First-principles data

[r2SCAN] ZnGa3Al4 (Pmna): lightness (L*) = 97, CIE a* = 0.00, CIELAB b* (+ yellow, − blue) = 0.00, metric chroma C*ab = 0.00
[r2SCAN] Y2Ni2Zn (C2/c): bulk modulus K = 90 GPa